Computed values

At the PBEsol ΔSCF on HSE06+D3(BJ) geometries level, a Mo atom (bonded to 5 S at 2.36 to 2.40 Å and 1 Cl at 2.81 Å; bonded to the added Cl; 3.0 Å into the monolayer MoS2 from the other interface) at Cl on S's site with added H (charge 0; spin moment 2 μB; 0.5 Å into the monolayer MoS2 from the interface) in a stack of amorphous HfO2 film on a monolayer of MoS2 (remark: atoms' shifts narrowly missed their lab check; one small model of the interface) shows an initial-state component of the Mo 3d CLS vs. the same atom in the defect-free cell of -0.59 eV and a final-state component of the Mo 3d CLS vs. the same atom in the defect-free cell of -0.09 eV.